| compound | space group | system | functional | IP [eV] |
|---|---|---|---|---|
| AgTlSe2 | R3m | (11-20) surface, 4.3 Å film | PBEsol+D3(BJ) | 5.5 |